Compound & Space group & System & Method & Remark & Result \\
\hline
BaBrO$_6$Rh & P312 & - & r2SCAN & doubtful: two programs disagree under PBEsol & mean nearest-neighbor separation 1.974 Å; ⟨d$_{NN}$⟩ (Br site, 6-fold coordination) 1.877 Å \\
Fe$_3$Se$_4$ & Fd$\bar{3}$m & - & r2SCAN & not the ground state; doubtful: two programs disagree under PBEsol & mean nearest-neighbor separation 2.434 Å \\
Ga$_3$LaNi & I4mm & uniaxial ε_[001] = +1.5%, ε$_⊥$ = 0 & r2SCAN & - & mean nearest-neighbor separation 2.552 Å; minimum first-shell distance around Ga 2.385 Å; maximum distance from Ga to its first-shell neighbors 2.412 Å \\
O$_4$Se & C2/c & - & rVV10 & not the ground state; doubtful & mean nearest-neighbor separation 1.702 Å; cell parameter along the b axis 5.634 Å \\
La$_4$N$_2$O$_3$ & C2/m & (001)-plane biaxial strain: +2.4%, cell clamped out of plane & HSE06 & - & mean nearest-neighbor separation 2.425 Å; minimum first-shell distance around N 2.363 Å; maximum distance from N to its first-shell neighbors 2.397 Å \\
Al$_2$CoCuPt$_2$Ti$_2$ & P$\bar{4}$m2 & [001], [100] shear strain component = +4.5% & PBEsol & not the ground state & mean nearest-neighbor separation 2.553 Å; minimum first-shell distance around Pt 2.566 Å; maximum distance from Pt to its first-shell neighbors 2.688 Å \\
C$_5$H$_4$N$_2$O$_3$S$_2$ & P$\bar{1}$ & (001)-plane biaxial strain: -3.6%, cell clamped out of plane & r2SCAN+D3(BJ) & - & mean nearest-neighbor separation 1.231 Å; minimum first-shell distance around S 1.727 Å; maximum distance from S to its first-shell neighbors 1.750 Å \\
CY$_5$ & R$\bar{3}$m & uniaxial ε_[1$\bar{1}$00] = +2.4%, ε$_⊥$ = 0 & r2SCAN & - & mean nearest-neighbor separation 3.042 Å; minimum first-shell distance around C 2.487 Å; maximum distance from C to its first-shell neighbors 2.515 Å \\